DFT results

Crystal; Space group; Theory; Remark; Transverse elastic wave velocity in the polycrystal [km/s]; Debye temperature ΘD from the average sound velocity [K]
Cu2CdGeTeSSe2; Cm; PET-MAD-S 1.6 (machine-learned potential); -; 2.014; 234.7
tetragonal Co2FeNPt; P4/mmm, #123; DFT-HSE06; -; 2.910; 427.2
GdSnO; P4/nmm; DFT-PBEsol; -; 1.991; 243.4
Ba2YK5S6; C2/m; DFT-PBEsol; -; 1.608; 166.5
monoclinic KLaO6Ti2; C2/m, #12; DFT-PBEsol; -; 3.285; 429.5
Cs2TeF4Cl2; I4/mmm; DFT-PBEsol; -; 1.022; 109.9
In2PAs; C2/m; DFT-PBEsol; -; 2.326; 257.4
monoclinic HfLu4N6Zr; C2/m, #12; SevenNet-l3i5 (machine-learned potential); -; 3.289; 465.3
tetragonal Co3Ga4Ge4Ni; I-42m, #121; PET-OMat-S (machine-learned potential); not the ground state; 2.707; 367.2
monoclinic Co6Lu3ScTi2; Cm, #8; MACE-MPA-0 (machine-learned potential); -; 2.258; 300.4
orthorhombic FeMn2Ni; Pmm2, #25; DFT-HSE06; -; 3.846; 593.8
orthorhombic O3Sr2Zn; Immm, #71; DFT-PBEsol; -; 3.058; 414.8
CuBTeSe; Cc; DFT-HSE06; -; 2.796; 345.1
TaAu; Cmcm; DFT-HSE06; -; 1.690; 219.2
InBi3Sb4O12; P1; SevenNet-l3i5 (machine-learned potential); doubtful: it relaxed to a cell whose proportions differ from the given one's by over 8%; 1.515; 183.2
orthorhombic O4Sr2Ti; Pbam, #55; DFT-PBEsol; -; 3.561; 495.7